Simulation summary

Lu<sub>2</sub>O<sub>2</sub>Sc (I4/mmm) was studied in DFT-PBEsol, where its formation energy equals -2.13 eV/atom.